Simulation summary

crystal  space group  system  method  remark  result
monoclinic ZrO2  -  Al–H complex (Al_Zr–H_i), charge +1, spin 1/2, about C1 symmetry, nucleus: O with 1 Al at 1.96 Å and 3 Zr at 2.14 to 2.34 Å, 2.7 Å from the atom with the most spin  PBEsol on HSE06 geometries  a lower, rearranged state exists  isotropic hyperfine parameter a for ¹⁷O -2.75 MHz; A_dip(¹⁷O) (A∥ = A_iso + 2A_dip) -6.69 MHz; oxygen-17 quadrupole coupling constant (QCC) 0.87 MHz; Voronoi atomic spin population ρ 0.041 electrons
monoclinic HfO2  -  N–Zr complex (NO–ZrHf), charge +2, spin 1/2, on the O site with 3 Hf at a mean 2.08 Å, about C1 symmetry, nucleus: O with 1 Zr at 2.07 Å and 2 Hf at 2.08 to 2.15 Å, 2.62 Å from the atom with the most spin  PBEsol on HSE06 geometries  -  isotropic hyperfine parameter a for ¹⁷O -3.73 MHz; A_dip(¹⁷O) (A∥ = A_iso + 2A_dip) -6.61 MHz; oxygen-17 quadrupole coupling constant (QCC) 0.57 MHz; Voronoi atomic spin population ρ 0.044 electrons
θ-Al2O3  C2/m, monoclinic  Ga–Hf complex (GaAl–HfAl), charge 0, spin 1/2, on the Al site with 4 O at a mean 1.77 Å and the Al site with 6 O at a mean 1.93 Å, about C1 symmetry, nucleus: O with 1 Al at 1.79 Å, 1 Ga at 1.87 Å and 1 Hf at 2.02 Å, 2.02 Å from the atom with the most spin  r2SCAN on HSE06 geometries  this charge is never the stable one; in a test radical the isotropic part was over 25% off the all-electron value  isotropic hyperfine parameter a for ¹⁷O -79.6 MHz; A_dip(¹⁷O) (A∥ = A_iso + 2A_dip) -15.0 MHz
C-type Y2O3  -  Hf–vacancy complex (HfY–VY), charge -1, spin 1/2, on the Y site with 6 O at a mean 2.28 Å and the Y site with 6 O at a mean 2.28 Å, about C1 symmetry, nucleus: O with 4 Y at 2.26 to 2.33 Å, 2.79 Å from the atom with the most spin  HSE06 hybrid DFT  this charge is never the stable one  isotropic hyperfine parameter a for ¹⁷O -6.23 MHz; A_dip(¹⁷O) (A∥ = A_iso + 2A_dip) -7.20 MHz; oxygen-17 quadrupole coupling constant (QCC) -1.26 MHz; η_Q 0.27; Voronoi atomic spin population ρ 0.040 electrons; l = 0 projected spin population in the atom's PAW sphere 0.001 electrons
HfZrO4  Pc  Al on Hf's site next to W on Hf's site, polar orthorhombic phase, Hf and Zr in alternate (001) planes, charge -2, spin 3/2, about C1 symmetry, nucleus: O with 1 Zr at 2.11 Å, 1 W at 2.13 Å and 1 Hf at 2.14 Å, 2.13 Å from the atom with the most spin  DD-PBE0 on HSE06 geometries  -  isotropic hyperfine parameter a for ¹⁷O 1.72 MHz; A_dip(¹⁷O) (A∥ = A_iso + 2A_dip) 1.62 MHz; Voronoi atomic spin population ρ 0.096 electrons